Simulation summary

r2SCAN meta-GGA gives Sr2B2SiO7 (space group P-42_1m) a conduction-band effective mass of 0.57 m₀. PBEsol+DMFT gives Co3CuInSb (space group P3m1) a largest local d moment surviving at long times in the paramagnet of 0.389 μ_B, a largest instantaneous d-shell moment m_inst of 1.391 μ_B and a quasiparticle mass renormalisation of 1.684. rev-vdW-DF2 gives ordered Mo0.75W0.25O3 (space group Cm) (+1% biaxial strain in the (001) plane) a theoretical Eg^dir of 1.695 eV. PET-MAD-S 1.6 (machine-learned potential) gives SrWF6 (space group Fm-3m) (started as I4/m) an atomic volume of 21.2 A^3/atom. r2SCAN meta-GGA predicts that MgZrRuRh (space group P-43m) has a theoretical band-gap energy of 0.00 eV. rev-vdW-DF2 gives Pd3Sb2Sn3 (space group R-3m) (remark: doubtful: it includes the strain energy of another functional's geometry) an E_f of 0.07 eV atom⁻¹. GGA-PBEsol predicts that CuCoBr2I2 (space group P1) has a longitudinal wave speed cL in a polycrystal of 1.978 km/s, a shear sound speed (polycrystalline) of 1.176 km/s and a θD from elastic constants of 125.0 K. GGA-PBEsol gives Ge2SiN4 (space group Fd-3m) (-2.25% biaxial strain in the (001) plane) a lowest zone-center optical phonon frequency (negative if imaginary) of 136.5 cm⁻¹, a mean clamped-ion dielectric constant of 6.178 and a long-wavelength refractive index n∞ averaged over polarisation directions of 2.486. GGA-PBEsol gives NaSnAs (space group P63mc) (remark: doubtful: the gap is so narrow that the bands may be inverted) a reciprocal of the direction-averaged inverse hole effective mass of 0.350 m₀. GGA-PBEsol gives ordered Cd0.625Hg0.375Se0.75Te0.25 (space group R3m) (+1.5% uniaxial strain along [1-100], other dimensions held) an energy difference ΔE with respect to the unstrained lattice of 1.417 meV per atom and a tension-positive uniaxial stress of 1.035 GPa. MACE-MPA-0 (machine-learned potential) gives ordered TiTa0.5Nb0.5NiAl5 (space group I4/mmm) a G_Hill of 66.70 GPa, an aggregate Young's modulus Y (VRH) of 172.5 GPa, an elastic stiffness coefficient c11 of 304.1 GPa, an elastic stiffness coefficient c12 of 20.99 GPa, an elastic stiffness coefficient c13 of 91.34 GPa and an elastic stiffness coefficient c33 of 233.4 GPa. PET-MAD-S 1.6+D3(BJ) (machine-learned potential) gives ZnAs2F12 (space group P-1) a G_Hill of 13.41 GPa, an aggregate Young's modulus Y (VRH) of 33.86 GPa and a Poisson's ratio (Hill) of 0.262. HSE12 predicts that V5Se2 (space group I4/mmm) (+4.5% shear strain between [100] and [001]) has a density of electronic states g(E) within roughly 0.2 eV on either side of the Fermi level of 0.451 states/eV per atom. BLYP predicts that V5Ni (space group P6_3/mmc) has a density of electronic states g(E) within roughly 0.4 eV on either side of the Fermi level of 1.222 states/eV per atom. SevenNet-l3i5 (machine-learned potential) predicts that TiCoSi (space group F-43m) has an atomic volume of 14.2 A^3/atom. vdW-DF3-opt1 predicts that LiAlS2 (space group I-42d) has a lowest zone-center optical phonon frequency (negative if imaginary) of 129.1 cm⁻¹.